A neutral S vacancy (next to 2 In and 2 Sc) in ScIn2S4 (Imma) (28-atom cell, from the pure elements) was studied in rMS-RPBEl (remark: doubtful: it includes the strain energy of another functional's geometry), where its defect formation energy equals 1.3 eV.
Within rVV10, CdAt2 (R-3m) is found to have a lowest optical phonon at the zone centre (negative if imaginary) of 35.36 cm⁻¹.
Within LDA (VWN), SrCaAuP (Cm) is found to have a computed band gap of 0.4 eV.
Within MS-B86bl, a neutral phosphorus vacancy defect (Vac_P) (site 1 of 5) in Ga3Al3P5Sb (P3m1) (36-atom supercell, referenced to the pure elements) (remark: doubtful: it includes the strain energy of another functional's geometry) is found to have a defect formation energy of 4.1 eV.
VSe5 (Cmcm) was studied in HSE12s, where its net moment equals 0.2 μB/atom.
Within r2SCAN, the (11-20) surface of Ti4GeC2Bi (P-6m2) (4.7 Å film) is found to have a work function of 3.8 eV.
A (010)-oriented surface of RbHg2InTe4 (I222) (8.8 Å thick) was studied in PBEsol, where its electron affinity equals 3.6 eV.
A neutral yttrium vacancy defect (Vac_Y) in YNiSi (I41md) (30 atoms per supercell) was studied in PBEsol, where its density of states within about 0.4 eV of the Fermi level equals 0.735 states/eV per atom.
Within PBEsol+D3(BJ), a (010)-oriented surface of Ga2PSb (Cm) (8.2 Å thick) is found to have an ionization energy of 4.9 eV.
A nitrogen substitutional on sulfur (N_S) (site 3 of 4) in Ca2GeS4 (P21) (substituted fraction x = 1/16) was studied in PBEsol, where its computed gap between filled and empty levels equals 0.754 eV.
Within LDA, a (100)-oriented surface of FePt3 (I4/mmm) (7.7 Å thick) is found to have a work function of 5.4 eV.
Within PBEsol+DMFT, SrCo2PAs (I4mm) is found to have a largest lasting moment of a d shell in the paramagnet of 0.262 μB and a largest instantaneous moment of a d shell of 1.408 μB.
A (0001)-oriented surface of Ni3Sn-type Ni3In (4.2 Å thick) was studied in PBEsol, where its density of states within about 0.2 eV of the Fermi level equals 1.328 states/eV per atom, its spin polarisation near the Fermi level equals -65.08 % and its largest spin moment on one atom equals 0.430 μB.
Within HSE06, BaSrPtO3 (C2/m) is found to have a computed widest gap near the Fermi level of 2.118 eV and a computed gap between filled and empty levels of 2.118 eV.
An oxygen substitutional on nitrogen (O_N) in Zr4GaPN2 (P-6m2) (substituted fraction x = 1/8) was studied in HSE06, where its density of states within about 0.4 eV of the Fermi level equals 0.268 states/eV per atom.
Within r2SCAN+SOC, Sn substituting for Al (site 1 of 3) in GaAl5As4Sb2 (P2) (1 in 10) (remark: doubtful: it includes the strain energy of another functional's geometry) is found to have a substitution energy of 1.6 eV.
A rhenium substitutional on copper (Re_Cu) in L12 Au3Cu (substituted fraction x = 1/8) was studied in HSE06 (remark: doubtful: it includes the strain energy of another functional's geometry), where its substitution energy equals 3.8 eV.
The (110) surface of ZrAu2 (I4/mmm) (10.0 Å film) was studied in r2SCAN, where its work function equals 4.4 eV.
Within PET-OMat-S (machine-learned potential), As substituting for Te (next to 4 Cd) in Mg3Cd3Se4Te2 (P3m1) (1 in 8) is found to have a substitution energy of 1.1 eV.
CaRuGa2 (Pnma) was studied in PBEsol, where its bulk modulus equals 97 GPa.
A gold substitutional on gallium (Au_Ga) in corundum-type Ga2O3 (substituted fraction x = 1/16) was studied in DD-RSH-CAM, where its computed widest gap near the Fermi level equals 4.452 eV, its computed gap between filled and empty levels equals 4.452 eV, its net spin moment of the cell equals 2 μB and its largest spin moment on one atom equals 1.030 μB. As measured, undoped Ga2O3 (α, corundum, R-3c) has a band gap of 5.1 eV.
Neutral antisite tellurium on the bismuth sublattice (Te_Bi) in Sr2Bi2O2Te3 (C2/m) (27-atom supercell, referenced to the pure elements) was studied in SevenNet-0 (machine-learned potential), where its defect formation energy equals 0.6 eV.
A carbon substitutional on nitrogen (C_N) in FeRhCo2N (P2/m) (substituted fraction x = 1/6) was studied in PBEsol+DMFT, where its largest lasting moment of a d shell in the paramagnet equals 2.398 μB and its largest instantaneous moment of a d shell equals 2.695 μB.
Within PBEsol, the (100) surface of InSbTe4 (C2/m) (11.1 Å film) is found to have a surface energy of 0.3 J/m2.